Crystal	Space group	Case	Method	Remark	Result
Hf4ZnSnN2	P-6m2	O substituting for N, 1 in 8	PBEsol	-	density of states within about 0.4 eV of the Fermi level 0.364 states/eV per atom
In$_8$Ge$_2$Sb$_4$SeS	Amm2	-	r2SCAN+D3(BJ)-ATM	-	formation energy -0.3 eV/atom
HBiSe$_2$O$_6$	-	neutral vacancy on the O sublattice (site 5 of 6) in a sheet, 30-atom simulation cell	r2SCAN	-	calculated widest gap near the Fermi level 2.545 eV; calculated gap between filled and empty levels 2.545 eV
CuTaGe$_2$	P4/nmm	neutral vacancy on the Ta sublattice, relative to the pure elements, supercell of 32 atoms	HSE06	doubtful: it includes the strain energy of another functional's geometry	formation energy 2.0 eV